First-principles data

Within PBEsol, the (110) half-Heusler NiTiSb surface (12.5 Å film) is found to have a work function of 4.40 eV.

Within SevenNet-0 (machine-learned potential), tetragonal intermetallic Mo₅Ir₄Ni [P4/mmm] (remark: without LO-TO splitting) is found to have a highest zone-center phonon of 243 cm⁻¹.

the (100) orthorhombic cesium palladium sulfide Cs₂PdS₂ surface [Cmc2₁] (5.5 Å film) was studied in PBEsol, where its surface energy equals 0.60 J/m².

Within HSE12s, the (112̄0) hexagonal intermetallic Rh₂Sn₃ surface [P6₃/mmc] (6.3 Å film) is found to have a calculated band gap of 0.00 eV.

A neutral Co vacancy in Co2Pd3 [R-3m] (35-atom cell) was studied in r²SCAN, where its net spin moment of the cell equals 32.16 μB and its largest spin moment on one atom equals 2.180 μB.

Within PBEsol, Mn_Au in hexagonal intermetallic NbAu₂ [P6/mmm] (1 in 18) is found to have a density of states within about 0.4 eV of the Fermi level of 0.451 states/eV per atom, a spin polarisation near the Fermi level of -26.55 % and a largest spin moment on one atom of 3.141 μB.

the (100) tetragonal intermetallic Ti₂Pt₂Pd surface [P4/mbm] (14.6 Å film) was studied in r²SCAN, where its density of states within about 0.2 eV of the Fermi level equals 0.797 states/eV per atom.

The (100) surface of Au2Zn2In [P4/mbm] (3.9 Å film) was studied in rev-vdW-DF2, where its density of states within about 0.2 eV of the Fermi level equals 0.358 states/eV per atom.

The (100) surface of NbMo [P4/nmm] (6.8 Å film) was studied in HSE06, where its work function equals 4.62 eV.

A neutral Zn vacancy (site 2 of 2) in NiCu7Zn4 [P-1] (24-atom cell) was studied in r²SCAN, where its mean outward shift of the defect site's first shell of neighbours equals -0.037 Å and its largest shift of a host atom equals 0.134 Å.

Within r²SCAN, a neutral Al-on-Nb antisite (site 2 of 2) in Ti3Nb2Ru6Al [Pmm2] (24-atom cell, from the pure elements) is found to have a formation energy of -1.52 eV.

tetragonal intermetallic WIr₂In [P4/mmm] was studied in PBEsol, where its bulk modulus equals 254 GPa.

Within r²SCAN, Sc_Ti in monoclinic intermetallic TiAl₃ [C2/m] (1 in 9) is found to have a lattice constant a of 5.058 Å, a lattice constant b of 2.919 Å, a lattice constant c of 9.152 Å, a mean distance from the doped site to its 12 nearest neighbours of 2.924 Å and a change in volume per atom of 1.233 %.

Within PBEsol, the (010) surface of Zr2ZnSi [Amm2] (9.5 Å film) is found to have a surface energy of 2.28 J/m².

Within PBEsol, a (001) surface slab of intermetallic CaGaAl₂ (about 11 Å thick (on the ordered crystal's own axes), with In for the outermost Al) is found to have a work function of 4.12 eV.

Within r²SCAN, LiCuGa2Se4 [I-42m] is found to have an electron effective mass of 0.15 electron masses.

Ge_Ir in Ir (1 in 27) was studied in r²SCAN, where its density of states within about 0.4 eV of the Fermi level equals 0.879 states/eV per atom.

Within HSE06, the (100) monoclinic intermetallic Sr₂Ag₂Ga surface [C2/c] (15.0 Å film) is found to have a work function of 2.34 eV.

rhombohedral barium molybdenum oxide Ba₃Mo₂O₉ [R3̄c] was studied in HSE06, where its density equals 5.993 g/cm³, its mean distance to the nearest neighbour equals 2.062 Å, its lattice constant a equals 10.12 Å, its lattice constant c equals 14.01 Å and its mean distance from Mo to its 3 nearest neighbours equals 1.784 Å.

the (001) triclinic intermetallic CrAu₈Ag₂ surface [P1̄] (7.6 Å film) was studied in HISS (remark: not the ground state), where its density of states within about 0.2 eV of the Fermi level equals 0.237 states/eV per atom, its spin polarisation near the Fermi level equals -11.84 % and its largest spin moment on one atom equals 4.223 μB.

A (100) surface slab of intermetallic Ti₃Ru₄Al (about 9 Å thick ({110} on the underlying cubic axes), with Ga for the outermost Al) was studied in r²SCAN, where its work function equals 4.57 eV.

Within DD-RSH-CAM, Cl_Se⁰ in monoclinic C₃Se₂Cl₄ [P2₁/m] (36-atom cell) is found to have a calculated gap between filled and empty levels of 1.958 eV, a net spin moment of the cell of 1 μB and a largest spin moment on one atom of 0.231 μB.

Within PBEsol, the (101̄1) rhombohedral intermetallic Ag₂Cu₃ surface [R3̄m] (7.0 Å film) (remark: doubtful) is found to have a density of states within about 0.2 eV of the Fermi level of 0.309 states/eV per atom.

Within r²SCAN, tetragonal intermetallic Rh₅CuAl₄ [P4/mmm] is found to have a density of states within about 0.2 eV of the Fermi level of 0.283 states/eV per atom.